First-principles data

Calculations on Au₂ReCl₆ (C2/m) with r2SCAN+rVV10 yield a ρ of 5.98 g/cm³, an E_compound − E_competing phases of 47 meV per atom and a cohesive energy of 3.21 eV atom⁻¹. Calculations on Cs3NaSe (Pm-3m) with PBE yield a net spin moment of 0.00 μB per atom. Calculations on Cs₂NbNF₄ (P4mm) with the learned potential PET-MAD, at its own relaxed structure and not DFT's yield a V (MLIP-relaxed) of 23.00 A^3/atom, a MLIP formation energy of the MLIP-relaxed structure of -2.769 eV atom⁻¹ and an energy above hull (E_hull) from relaxation with only a machine learning interatomic potential of 3 meV per atom. Calculations on K2GeAs2 (Ibam) with r2SCAN yield a net spin moment of 0.00 μB per atom. Calculations on KTl₂NbTe₄ (I4̄2m) with r2SCAN+rVV10 yield a net spin moment of 0.00 μB per atom. Calculations on KPtTe2 (C2/m) with PBE yield a calculated lowest direct bandgap of 0.98 eV. Calculations on ThMn12-type YFe12 (I4/mmm) with r2SCAN yield a calculated bandgap of 0.00 eV. With linear response in PBEsol, we obtain for K8Pb (R-3) a λ of 0.23.